DFT results

formula; symmetry; functional; remark; energy relative to the P63mc (form 1) structure [meV/atom]
rock-salt ZnS; Fm3̄m; optB88-vdW; doubtful: it includes the strain energy of another functional's geometry; 224.7
21R-SiC; -; PBE; -; 0.00